crystal  symmetry  theory  remark  result  expt.
SnTiF₆  C2/m  r²SCAN+SOC  -  spin splitting ΔE_VB 0.00 meV; linear spin-splitting coefficient for holes 0.00 eV Å; CB spin splitting 0.00 meV; conduction-band spin-splitting coefficient α 0.00 eV Å  -
CaRaAs₂  P6̄m2  r²SCAN+rVV10  -  volume per atom 32.7 Å³/atom  -
SnCaBa  P6̄2m  r2SCAN meta-GGA  -  ε″ (interband, 0.5 eV) 3.0; ε″ (interband, 0.75 eV) 2.7; ε″ (interband, 1 eV) 4.2; ε″ (interband, 1.25 eV) 13; ε″ (interband, 1.5 eV) 17; ε″ (interband, 2 eV) 20  -
PtAcI  P3̄m1  r²SCAN+rVV10  -  Pugh ratio (K/G) 2.79; P-wave velocity V_P 2.24 km s⁻¹; transverse sound velocity 1.10 km s⁻¹; Debye-averaged speed of sound 1.24 km s⁻¹; θ_D 113 K; κ_min 0.23 W/m-K  -
Mo₂MnF₁₂  P1̄  r²SCAN+U+rVV10  -  electron DOS mass m_de 25 m_0; CB effective density of states at 300 K 3.2e+21 per cm³; separation between the lowest conduction band and the next one of the same spin 0.00 eV; hole eff. mass 48 m_0; effective mass of holes within the layers 33 m_0; hole DOS mass m_dh 16 m_0  -
Ti₂ZrScSb₂  I4mm  r2SCAN meta-GGA  -  n(Sc 3d) per atom summed over filled states 2.0; occupied Sc 3d band center relative to the Fermi level -1.77 eV; n(Zr 4d) per atom summed over filled states 3.3; occupied Zr 4d band center relative to the Fermi level -1.94 eV; n(Ti 3d) per atom summed over filled states 3.0; occupied Ti 3d band center relative to the Fermi level -1.50 eV  -
SrPtZnGa  R3m  r2SCAN meta-GGA  -  free-carrier plasma frequency 5.11 eV; r.m.s. Fermi speed 7.75 ×10⁵ m/s; resistivity–mean free path product (ρλ) 15.8 ×10⁻¹⁶ Ω m²; smallest principal plasma frequency 2.64 eV; maximum Drude plasma frequency 5.97 eV; ρλ product along the best axis 12.0 ×10⁻¹⁶ Ω m²  -
NaLiTeS3  P21/m  r2SCAN meta-GGA  -  EFG V_zz (Na) -0.33 ×10²¹ V/m²; electric field gradient asymmetry η at the sodium nucleus 0.03; absolute value of the nuclear quadrupole coupling constant of sodium 0.832 MHz; position of the highest-frequency peak in the sodium NQR spectrum 0.416 MHz; EFG V_zz (Li) 0.067 ×10²¹ V/m²; electric field gradient asymmetry η at the lithium nucleus 0.46  -
Cl  Cmce  r²SCAN+rVV10  -  convex hull distance ΔE_hull 0.0 meV/atom; E_coh 1.52 eV atom⁻¹; D_calc 2.30 g/cm3  cohesive energy = 1.39 eV per atom (solid, heat of atomization at 300 K or melting point, whichever lower), density = 2.09 g/cm³ (solid, 113 K, macroscopic)
CeNi2Si2  I4/mmm  r2SCAN meta-GGA  metallic, and in good metals electrons carry most of the heat  Pugh ratio (K/G) 1.91; P-wave velocity V_P 5.87 km s⁻¹; transverse sound velocity 3.26 km s⁻¹; Debye-averaged speed of sound 3.63 km s⁻¹; θ_D 435 K; κ_min 1.1 W/m-K  -
Zn₈AuCu₄  I4/mmm  r2SCAN meta-GGA  -  free-carrier plasma frequency 5.61 eV; r.m.s. Fermi speed 9.53 ×10⁵ m/s; resistivity–mean free path product (ρλ) 15.7 ×10⁻¹⁶ Ω m²; smallest principal plasma frequency 5.34 eV; maximum Drude plasma frequency 5.74 eV; ρλ product along the best axis 15.4 ×10⁻¹⁶ Ω m²  -
Ce2AsTe3  P-4m2  r²SCAN+rVV10  -  ρλ along the worst axis 815 ×10⁻¹⁶ Ω m²  -
NbSi  P2₁2₁2₁  r2SCAN meta-GGA  -  ε_1 at 633 nm 4.1; imaginary part of the dielectric function at 633 nm 24  -
AlH₇B₂P₂O₁₃  C2/c  r2SCAN meta-GGA  -  volume per atom 8.7 Å³/atom  -
Sc2TiAl9  P4/mmm  r2SCAN meta-GGA  -  free-carrier plasma frequency 5.00 eV; r.m.s. Fermi speed 7.06 ×10⁵ m/s; resistivity–mean free path product (ρλ) 16.2 ×10⁻¹⁶ Ω m²; smallest principal plasma frequency 4.95 eV; maximum Drude plasma frequency 5.02 eV; ρλ product along the best axis 15.5 ×10⁻¹⁶ Ω m²  -
C₂H₈MnN₁₀  P2₁  r²SCAN+rVV10  -  formation enthalpy 0.02 eV atom⁻¹  -